[PET-MAD-S 1.6 (machine-learned potential)] rhombohedral CdRb4Cl6 (R-3c), sodium atom occupying a rubidium lattice site (Na_Rb) (8-fold site), 1 out of 16: energy of substitution = 0.86 eV
[HSE06] tetragonal ordered Mg0.75Zn0.25O (P4/nmm), (100) slab, t_film = 7.5 Å: E_vac − E_CBM = 2.69 eV
[GAM] monoclinic Sn2Ni3Sb2 (Cm), (010) slab, t_film = 8.1 Å: workfunction = 4.31 eV
[HSE06+D3(BJ)] monoclinic ordered Hf0.5Zr0.5SSe (P2/m), neutral native hafnium interstitial (Hf_i), supercell of 24 atoms: calculated maximum gap around the Fermi energy = 0.487 eV, calculated highest occupied to lowest unoccupied eigenvalue gap = 0.000 eV
[HSE03] hexagonal NiY2As2 (P63/mmc): calculated band gap Eg = 0.00 eV
[LDA] trigonal Pd2Co3Fe (P3m1), (11-20) slab, t_film = 5.2 Å: electronic DOS in a window of about ±0.2 eV centered on the Fermi energy = 1.045 states/eV per atom, spin polarization near the Fermi level = -75.85 %, largest local spin magnetic moment μ_spin = 3.027 Bohr magnetons
[LDA (VWN)] trigonal Ca2SrO3 (P-3m1): harmonic average of the effective mass of holes over crystal directions = 0.859 mₑ
[HSE12s] YPd9In2 (P4/mmm): electronic DOS in a window of about ±0.4 eV centered on the Fermi energy = 0.383 states/eV per atom
[HSEsol+SOC] monoclinic Cu4BaP2 (C2/m), (110) slab, t_film = 3.8 Å: electronic DOS in a window of about ±0.2 eV centered on the Fermi energy = 0.137 states/eV per atom
[optB88-vdW] Ag2SnTe3 (Fdd2) (remark: doubtful: it includes the strain energy of another functional's geometry): formation energy = -0.08 eV/atom
[vdW-DF-C09] monoclinic Ga3Sc5 (C2/m): electronic DOS in a window of about ±0.4 eV centered on the Fermi energy = 0.957 states/eV per atom
[HSE06] tetragonal PdEuGe3 (I4mm), (100) slab, t_film = 6.6 Å: electronic DOS in a window of about ±0.2 eV centered on the Fermi energy = 0.350 states/eV per atom, spin polarization near the Fermi level = 4.25 %, largest local spin magnetic moment μ_spin = 6.963 Bohr magnetons
[PBEsol] orthorhombic ZnAu4Ge (Fddd), (100) slab, t_film = 9.4 Å: workfunction = 4.70 eV
[PET-MAD-S 1.6 (machine-learned potential)] rhombohedral SnTiZn2O6 (R3): incompressibility = 194 GPa
[r²SCAN+D3(BJ)] orthorhombic ordered Hg0.6Zn0.4Te (F222), arsenic atom occupying a tellurium lattice site (As_Te) (site 2 of 3), 1 out of 15: energy of substitution = 1.00 eV
[AK13] tetragonal BeSiSb2 (I-42d): calculated maximum gap around the Fermi energy = 1.250 eV, calculated highest occupied to lowest unoccupied eigenvalue gap = 1.250 eV